Calculated properties

Zr3Cu4Sn4 (Immm) was studied in r2SCAN meta-GGA, where its first-neighbor distance r(Cu–Sn) equals 2.53 Å, its first-neighbor distance r(Zr–Sn) equals 2.92 Å and its first-neighbor distance r(Zr–Cu) equals 3.07 Å. Within r2SCAN meta-GGA, CuScS2 (C2/m) is found to have a first-neighbor distance r(Cu–S) of 2.29 Å and a first-neighbor distance r(Sc–S) of 2.58 Å. Within r2SCAN meta-GGA, VCu5Zn4 (P4/mmm) is found to have a first-neighbor distance r(Cu–Zn) of 2.52 Å and a first-neighbor distance r(V–Cu) of 2.63 Å. K2Mo9S11 (R-3c) was studied in r2SCAN meta-GGA, where its first-neighbor distance r(Mo–S) equals 2.39 Å and its first-neighbor distance r(K–S) equals 2.99 Å.